Simulation summary

In3AlN4 (Pm), +1.5% biaxial strain in the (001) plane
functional: r2SCAN
longest N–neighbour distance in the first coordination sphere: 2.227 Å
lattice strain perpendicular to the (001) planes: -1.180 %

AsAl₂BN₄ (Pm), (001)-plane biaxial strain: +0.75%
functional: PBE
longest N–neighbour distance in the first coordination sphere: 2.070 Å
lattice strain perpendicular to the (001) planes: -0.479 %

indium gallium aluminum nitride In₂GaAl₃N₆ (Cm), (001)-plane biaxial strain: -0.75%
functional: PBEsol
longest N–neighbour distance in the first coordination sphere: 2.155 Å
lattice strain perpendicular to the (001) planes: 0.622 %

zirconium titanium nitride Zr₃Ti₄N₇ (C2/m), +1.6% [001] uniaxial strain
functional: PBEsol
longest N–neighbour distance in the first coordination sphere: 2.325 Å
average strain perpendicular to the loading direction: -0.346 %

ordered Sc₀.₅In₀.₅N (Pm), +3% [100] uniaxial strain
functional: PBEsol
longest N–neighbour distance in the first coordination sphere: 2.385 Å
average strain perpendicular to the loading direction: -0.663 %

Mg3Al2N4 (C2/c), -1.5% biaxial strain in the (010) plane
functional: PBEsol
longest N–neighbour distance in the first coordination sphere: 2.308 Å
lattice strain perpendicular to the (010) planes: 1.420 %

lanthanum yttrium nitride LaY₃N₄ (Cmmm)
functional: PBEsol
longest N–neighbour distance in the first coordination sphere: 2.535 Å

orthorhombic MgSiN2 (Pna21), -1.2% uniaxial strain along [010]
functional: PBEsol
longest N–neighbour distance in the first coordination sphere: 1.761 Å
average strain perpendicular to the loading direction: 0.402 %

indium gallium aluminum nitride In₃Ga₂AlN₆ (Cm), -0.5% [001] uniaxial strain
functional: PBE
longest N–neighbour distance in the first coordination sphere: 2.236 Å

ordered Sc₀.₈In₀.₂N (C2/m), (001)-plane biaxial strain: +1.6%
functional: PBE
longest N–neighbour distance in the first coordination sphere: 2.380 Å
lattice strain perpendicular to the (001) planes: -0.958 %

orthorhombic ZnGeN₂ (Pna2₁), (010)-plane biaxial strain: -2.4%
functional: PBE
longest N–neighbour distance in the first coordination sphere: 2.058 Å
lattice strain perpendicular to the (010) planes: 1.776 %

SnGe₃Si₂N₈ (Pm), -0.75% [100] uniaxial strain
functional: PBE
remark: doubtful: the result may have an error that comes from the set-up or the analysis
longest N–neighbour distance in the first coordination sphere: 2.011 Å

YScN2 (C2/m), +3% biaxial strain in the (001) plane
functional: PBEsol
longest N–neighbour distance in the first coordination sphere: 2.461 Å
lattice strain perpendicular to the (001) planes: -1.421 %

Ta₂WCN₂ (Pm), (010)-plane biaxial strain: +1.2%
functional: PBE
longest N–neighbour distance in the first coordination sphere: 2.194 Å
lattice strain perpendicular to the (010) planes: -0.506 %

Y₂Sc₂AlInN₆ (P2/m), (001)-plane biaxial strain: -3%
functional: r2SCAN
longest N–neighbour distance in the first coordination sphere: 2.361 Å
lattice strain perpendicular to the (001) planes: 1.439 %

Si2N2O (Cmc21), -2% biaxial strain in the (001) plane
functional: LDA
longest N–neighbour distance in the first coordination sphere: 1.712 Å
lattice strain perpendicular to the (001) planes: 0.335 %

ordered In₀.₂₅Al₀.₇₅N (Cm), -1% [001] uniaxial strain
functional: PBEsol
longest N–neighbour distance in the first coordination sphere: 2.118 Å
average strain perpendicular to the loading direction: 0.268 %

hafnium zirconium titanium nitride HfZr₃Ti₂N₆ (Amm2)
functional: r2SCAN
longest N–neighbour distance in the first coordination sphere: 2.371 Å

TaNb₃CN₃ (Pmm2), +0.5% [001] uniaxial strain
functional: PBEsol
longest N–neighbour distance in the first coordination sphere: 2.277 Å
average strain perpendicular to the loading direction: -0.117 %

Sc2AlN3 (Immm), -1.5% biaxial strain in the (001) plane
functional: r2SCAN
longest N–neighbour distance in the first coordination sphere: 2.251 Å
lattice strain perpendicular to the (001) planes: 0.676 %

Ge2SiN4 (Cc), -3% uniaxial strain along [010]
functional: r2SCAN
longest N–neighbour distance in the first coordination sphere: 1.873 Å

Ta₃CN₂ (Amm2), +2.25% [010] uniaxial strain
functional: PBEsol
longest N–neighbour distance in the first coordination sphere: 2.197 Å
average strain perpendicular to the loading direction: -0.575 %

scandium indium nitride Sc₂InN₃ (Immm), (001)-plane biaxial strain: -1.2%
functional: PBEsol
longest N–neighbour distance in the first coordination sphere: 2.327 Å
lattice strain perpendicular to the (001) planes: 0.730 %

ScBN₂ (C2/m), (001)-plane biaxial strain: -1.2%
functional: PBE
longest N–neighbour distance in the first coordination sphere: 1.547 Å
lattice strain perpendicular to the (001) planes: 1.349 %

TaNb5N6 (C2/m), +2% biaxial strain in the (001) plane
functional: PBEsol
longest N–neighbour distance in the first coordination sphere: 2.266 Å
lattice strain perpendicular to the (001) planes: -1.533 %

GeSi₂N₄ (Imma)
functional: PBE
longest N–neighbour distance in the first coordination sphere: 1.993 Å

GaB₃N₂P₂ (Amm2)
functional: PBEsol
longest N–neighbour distance in the first coordination sphere: 1.903 Å

hafnium niobium nitride HfNb₃N₄ (Pmm2), (010)-plane biaxial strain: +0.75%
functional: PBEsol
longest N–neighbour distance in the first coordination sphere: 2.233 Å
lattice strain perpendicular to the (010) planes: -0.411 %

HfSnGeSi₃N₈ (Pm), under 4.5 GPa
functional: PBE
longest N–neighbour distance in the first coordination sphere: 2.064 Å
(V − V0)/V0: -3.262 %

Cr₂MoCN₂ (Amm2)
functional: PBEsol
longest N–neighbour distance in the first coordination sphere: 2.111 Å

indium gallium aluminum nitride InGaAl₂N₄ (Pm), (010)-plane biaxial strain: -2.4%
functional: PBEsol
longest N–neighbour distance in the first coordination sphere: 2.130 Å
lattice strain perpendicular to the (010) planes: 1.914 %

GaAl₂BN₄ (Pm), under 6 GPa
functional: PBE
longest N–neighbour distance in the first coordination sphere: 1.988 Å
(V − V0)/V0: -2.704 %